Computed values

At the PBE level, a neutral missing scandium atom in YScInN3 (Pmmm) (24-atom cell) shows an avg. 1NN radial relaxation around the defect (+ outward, − inward) of 0.229 Å and a max. displacement of host atoms of 0.282 Å.
According to PBE+D3(BJ), SnGeSe3S (Pm) has a density of 5.542 g/cm³, an avg. NN distance r_NN of 2.555 Å, a unit-cell edge length a of 5.883 Å, a length of lattice vector b of 3.676 Å, a unit cell dimension c of 6.379 Å and a lattice angle β of the conventional cell of 90.78 deg.
At the r2SCAN level, the (001) surface plane of Al2Cu (P2/m) (19.7 Å film) shows an electronic density of states near the Fermi level (within about 0.2 eV) of 0.314 states/eV per atom.
Experimentally, PbSe (Fm-3m) has an electron affinity of 4.2 eV. At the HSE06@PBE level, the (001) surface of rock-salt PbSe (Fm-3m) (9.1 Å film) shows an E_vac − E_CBM of 3.57 eV.
According to PBEsol, gold at the zinc position in K4ZnAs2 (R-3m) (1 in 4) has a total magnetic moment per cell of 1 μB and a highest spin magnetic moment among all atomic sites of 0.114 μB.
At the LDA level, a neutral oxygen interstitial in SnSi2Ge3 (P3m1) (24-atom cell) shows an electronic density of states near the Fermi level (within about 0.4 eV) of 0.069 states/eV per atom.
According to PBEsol, SnGeSi14 (Amm2) has a formation energy per atom of 0.04 eV per atom.
At the PET-OMat-S (machine-learned potential) level, neutral molybdenum on the aluminum site (site 2 of 5) in WMoAl10 (P312) (36-atom cell, from the pure elements) shows a formation enthalpy of 0.69 eV.
At the LDA level, the (001) surface plane of Nb5Te4 (I4/m) (7.3 Å film) (remark: doubtful: it includes the strain energy of another functional's geometry) shows a surface formation energy of 1.37 J/m2.
According to LDA, PdNiSi2 (Pmc21) (remark: doubtful: it includes the strain energy of another functional's geometry) has a formation energy per atom of -0.58 eV per atom.
At the PBE level, the (100) surface of WMoSi4 (C2/m) (3.9 Å film) shows a work function φ of 4.48 eV.
According to PBEsol, the (001) surface plane of NaCl-type cadmium(II) sulfide (16.2 Å film) has a surface formation energy of 0.38 J/m2.